When Ru at the Σ9 (221)[1-10] symmetric tilt grain boundary in fcc Rh (substituting for Rh, 4.62 solute atoms per nm²) is calculated with r²SCAN, the shortest Ru-Rh contact is 2.65 Å, the shortest ruthenium-ruthenium distance is 2.69 Å, the Bader partial charge on the Ru solute is 0.24 e and the normal expansion relative to the clean grain boundary is -0.01 Å.
We ran r2SCAN ΔSCF on r2SCAN+rVV10 geometries on a Hf atom (in a molecule with no bond to the surface; bonded to 4 O) of intact adsorbed Hf(OMe)4 on Ru(0001)-(1×1)-H with H in all fcc hollows (adsorption density 0.99 nm⁻²) (remark: not checked against measurements; the hole is probably overscreened in this small cell; less sure for a transition metal in a compound) and found that its core-level Hf 4f7/2 binding-energy shift (relative to Hf bonded to 4 O in gaseous Hf(OMe)4, after adding the adsorbate-free surface's work function) is -0.40 eV and its final-state (screening) part of the Hf 4f7/2 shift (relative to Hf bonded to 4 O in gaseous Hf(OMe)4, after adding the adsorbate-free surface's work function) is -1.25 eV.
We ran r2SCAN molecular dynamics on one impact of a neutral 50 eV Ar atom on α-quartz SiO2(0001) with 9.7 geminal silanols per nm², after adding 2.8 HCl per nm² (incident along the normal, on a line that passes 1.88 Å from Cl 2.1 Å above the top and 0.48 Å from H 0.6 Å above the top, slab at 0 K, depths below the host's highest atom, negative above it) (remark: the total energy wasn't well conserved; one trajectory, not a mean) and found that its change in potential energy ΔU at t = 26.5 fs is 9.00 eV, its change in potential energy ΔU at t = 29.8 fs is 14.89 eV, its change in potential energy ΔU at t = 52.6 fs is 20.45 eV, its change in potential energy ΔU at t = 130.4 fs is 29.04 eV, its change in potential energy ΔU at t = 243.5 fs is 19.48 eV and its change in potential energy ΔU at t = 314.6 fs is 18.40 eV.
When a freestanding 4.94-nm-thick (110)-oriented thin film of cubic W (space group Im-3m) (thickness of 22 atomic planes) is calculated with PBEsol on rescaled r2SCAN geometries, the DOS at EF is 0.504 states/(eV atom).
We ran harmonic transition-state theory on r2SCAN+rVV10//rev-vdW-DF2 on the splitting of surface-bound NiCl2 into adsorbed NiCl and one chlorine adatom on the silicon-terminated (111) face of NiSi2 precovered with 7.8 hydrogen atoms per square nanometer (slab cell with a surface area of 1.15 nm²) (remark: the same calculation in rev-vdW-DF2 missed its lab check on clean surfaces' barriers; an adsorbed state may be short-lived; the layer rearranges into a higher form than its reference, and a lower one may exist) and found that its log10 of the reverse reaction rate per site in s⁻¹ at unit coverages and 300 °C is 5.5.
We ran optB88-vdW//rev-vdW-DF2 on cleavage of one Al–CH3CH(CH2)CH3 bond in adsorbed Al(CH3CH(CH2)CH3)3 to give Al(CH3CH(CH2)CH3)2* + CH3CH(CH2)CH3* on the mixed-terminated (Al/Sc) Al3Sc(111) slab precovered by 6.9 Cl atoms per nm² (slab cell with a surface area of 2.03 nm²) (remark: the same calculation in rev-vdW-DF2 missed its lab check on clean surfaces' barriers; the layer rearranges into a higher form than its reference, and a lower one may exist; any barrier to entering the layer is left out) and found that its Ea,app (from the gas-phase reactant) is -0.39 eV.
When a Ca atom occupying a Hf lattice site next to a H interstitial defect in monoclinic HfO2 (space group P2_1/c) (total magnetization (μB): 1 for q = -2, 0 for q = -3, metastable minimum for q = -2) is calculated with DD-r2SCAN (remark: one charge is never the lowest (negative U); the pair isn't bound at some charges; the host also self-traps holes; such barriers missed their lab check, and real ones can be far lower), the classical hole trapping barrier from configuration-coordinate potential energy curves, defect charge -3 before capture is 0.98 eV and the Marcus-theory energy barrier to hole capture, initial charge -3 is 0.27 eV.
We ran r2SCAN on r2SCAN+rVV10 geometries on 2H-WS2 (space group P63/mmc) with Ti replacing 4.17% of the W atoms (7.7×10²⁰ cm⁻³) (layered crystal in bulk form, neutral dopant superlattice, r2SCAN+rVV10 cell parameters of the undoped host, SOC excluded) (remark: not checked against measurements; its carriers just fill a band of the ordered array, and might be free in a random alloy) and found that its calculated doping-induced band gap change between the host-like band edges is -0.099 eV.
We ran HSE on a Mo interstitial defect in corundum (Al2O3) (overall spin moment 1 μB when the defect charge is +5, 2 μB when it is +4) (remark: the same atoms are lower as another defect; an unsure charge correction; such energies were too low in their lab check) and found that its Eem for electron capture at q = +5 (vertical, if radiative) is 6.50 eV and its vertical absorption energy for exciting a valence band electron to the defect at charge +5 is 1.61 eV.
We ran r2SCAN+rVV10 on rescaled r2SCAN geometries on the bound Cl–vacancy pair, with the vacancy on the Ir site, in tetragonal IrO2 (space group P4_2/mnm) (nearest neighbors of Cl: 4 O) (remark: not checked against measurements) and found that its ZPE-uncorrected E_bind(Cl_i–vacancy) with attraction taken as positive is 4.01 eV and its vacancy trap binding energy for the chlorine interstitial (attraction positive, r2SCAN ZPVE included) is 4.03 eV.
We ran HSE06 on r2SCAN geometries on Nb-doped cubic SrTiO3 (Pm-3m) with 6.25% of the Ti sites substituted (1.0×10²¹ cm⁻³) (periodic dopants in charge state q = 0, undoped lattice parameters from r2SCAN, w/o SOC) (remark: this method missed its lab check; forms that distort the whole host were lower) and found that its Fermi energy EF above the valence-band maximum (VBM) is 3.543 eV, its electron optical mass is 0.662 m_0 and its bare plasma energy is 1.48 eV.
When hydrogen interstitial (H_i) in amorphous In-Nb oxide with In:Nb = 5:1 is calculated with HISS (remark: a learned potential made the glass; not checked against measurements; leaves out levels buried in the valence band; some of its traps are shallow in r2SCAN, and may ionise in a larger cell), the std. dev. over sites of the occupied Kohn-Sham defect eigenvalue, charge -1, hydroxyl adjacent to two trapped electrons is 0.36 eV.
We ran r2SCAN+rVV10 on rescaled r2SCAN geometries on interstitial Br in WN (space group Pm-3m) (Br takes a site of N and pushes that atom out, under 1 bar of Br2, if no compound forms) (remark: not checked against measurements; the lowest interstitial has a host atom off its site, which may take a high barrier to reach; in the undisturbed crystal it would dissolve less, bind to vacancies much more strongly and perhaps move faster; the small cell strains the interstitial, raising its energy) and found that its log₁₀ solubility of Br (Br/host atomic ratio) at 100 °C is -73.3, its log₁₀ solubility of Br (Br/host atomic ratio) at 400 °C is -42.4 and its log₁₀ solubility of Br (Br/host atomic ratio) at 800 °C is -28.1.
We ran HSE06 on r2SCAN+rVV10 geometries on polar orthorhombic (Pca21) Hf0.5Zr0.5O2 with Sc on 12.5% of the cation sites and compensating vacancies on 3.12% of the O sites ((001) film at +2% biaxial strain, one quasi-random Hf14Zr14Sc4O62 cell, lowest unconstrained path found for polarization reversal in 32 formula units) and found that its calculated electronic band gap (at the transition state) is 5.38 eV.
We ran r2SCAN+rVV10 on the reaction P=O + H2 → P(H)-OH of one molecule with one P=O bond in phosphosilicate glass (PSG) with P:Si = 1:8 (Si32P4O74 model) (site: 1.45 Å P=O bond selected for low product energy, P coordinated by 4 O, the double-bond O by 1 P) (remark: not checked against measurements; the glass is a bond-switching model) and found that its pre-reaction complex (PRC) formation energy from the free gas molecule and the empty glass host is -0.11 eV.
When Si-O bond breaking by H3PO4(aq) in SiO2 modeled as a Si(OH)3-OSi(OSiH3)3 cluster (associative attack at 1 molar etchant, with 3 more water molecules included explicitly) is calculated with B3LYP-D4/C-PCM (remark: this method missed its lab check), the G(top) − G(bottom) at 25 °C for the two points that set the ωB97M-V barrier is 60.4 kJ/mol.
We ran HSE06 on r2SCAN geometries on a Zn atom (bonded to 5 O; to 4 O without the defect; 3.97 Å from the defect) at an O vacancy with one H 3.1 Å away (charge -1; as H on metal; the missing O was bonded to 1 In, 2 Ga and 1 Zn; the metals nearest to the vacant site are Zn at 1.6 Å, In at 2.0 Å, Ga at 2.3 Å, In at 3.2 Å and Ga at 3.4 Å) in a-InGaZnO4 (low density, 5.24 g/cc) (remark: such values missed their lab check; a learned potential made the glass; it may ionize in a larger cell; metals trap two of the electrons, and in HSE06 such forms are almost never as stable as charge +1) and found that its ⁶⁷Zn quadrupole coupling constant (C_Q) is 15.2 MHz.
We ran PBEsol on HSE06 geometries on Si on C's site next to Ti on Si's site in 4H-SiC (space group P63mc) (4H polytype, charge +3, spin 1/2, on the quasi-cubic site of C and the quasi-cubic site of Si, about Cs symmetry, nucleus: Si with 4 C at 1.81 to 1.93 Å, 1 Ti at 2.29 Å and 3 Si at 2.41 to 2.45 Å, part of the defect, 2.29 Å from the atom with the most spin) (remark: the ground state is unsure) and found that its spin density integrated over the atom's Voronoi cell is 0.002 electrons.
When the reaction N-SiH2(NHtBu)* + NH2 → N-SiH(NHtBu)* + NH3 (hydrogen abstraction by a radical; following N-H* + SiH2(NHtBu)2 → N-SiH2(NHtBu)* + tBuNH2; the grafted Si is bonded to one NH of the surface) on β-Si3N4(0001) with respective NH2 and NH surface densities of 6.0 and 6.0 nm⁻² (A_cell = 1.50 nm²) is calculated with r2SCAN+rVV10, the slab HOMO energy vs. vacuum before reaction is -4.35 eV, the slab ε_LUMO referenced to the vacuum level (before reaction) is -0.59 eV and the surface-normal dipole of the simulation cell at the TS minus that of the surface before reaction (positive outwards) is -0.15 e Å.
When EtCpH adsorbed on Al/Ru-terminated RuAl(110) (EtCpH: 1-ethylcyclopentadiene) is calculated with r2SCAN+rVV10//rev-vdW-DF2 (remark: the same calculation in rev-vdW-DF2 missed its lab check; the slab's lower magnetic state isn't used), the surface binding energy of the adsorbate, Eb (negative if bound) is -2.37 eV and the formation energy w.r.t. CH4(g) + H2(g) is 5.65 eV.
When a single Sb adatom at an A step (with a square microfacet) of Cu(111) is calculated with transition-state theory on RPBE with r2SCAN+rVV10's prefactor (remark: the same calculation in r2SCAN+rVV10 missed its lab check on barriers; only a scale, as the barrier is under 3 kT), the k_terrace per path for hopping (T = 25 °C) is 2.6e+11 s⁻¹, the k_terrace per path for hopping (T = 100 °C) is 3.7e+11 s⁻¹, the k_terrace per path for hopping (T = 250 °C) is 5.7e+11 s⁻¹ and the k_terrace per path for hopping (T = 400 °C) is 7.3e+11 s⁻¹.
We ran r²SCAN on the P self-interstitial in InP (overall spin moment 0 μB when the defect charge is +1, 1 μB when it is 0) (remark: a lower electronic state was found; one vibration describes it poorly; such values missed their lab check) and found that its mean number of phonons emitted (Huang–Rhys factor) on relaxing in charge state +1 from the charge 0 geometry is 53, its effective mode energy in charge state +1, one-dimensional +1/0 configuration coordinate is 14 meV and its effective mode energy in charge state 0, one-dimensional +1/0 configuration coordinate is 12 meV.
We ran r²SCAN on a Zn atom (neighbours O at 1.97, 2.02 and 2.04 Å; H at 1.70 Å; nearest metal Zn at 2.99 Å; 1.7 Å from the defect) at two interstitial H from a split H2 (charge 0; as one H on metal and a hydroxyl; the metals nearest to either H are Zn at 1.7 Å, Zn at 1.8 Å, Zn at 2.2 Å, In at 2.6 Å and In at 2.8 Å) in a-In–Ga–Zn–O with cation ratio In:Ga:Zn = 2:1:3 (remark: not checked against measurements; a learned potential made the glass; with the core hole its sign may differ) and found that its initial-state Zn 1s binding energy relative to the average for zinc in the defect-free film is 0.34 eV and its Zn 1s binding energy shift in the initial-state approximation, relative to the same atom without the defect is 0.10 eV.
We ran DD-PBE0 on HSE06 geometries on a substitutional Au dopant next to a Cr interstitial defect in Si (charge 0, spin 3/2, about C3v symmetry, nucleus: Si with 3 Si at 2.35 to 2.36 Å, 1 Au at 2.50 Å and 1 Cr at 2.69 Å, 2.69 Å from the atom with the most spin, mean of 3 alike) (remark: may be spin-contaminated; sensitive to the k-mesh) and found that its spin density integrated over the atom's Voronoi cell is -0.101 electrons.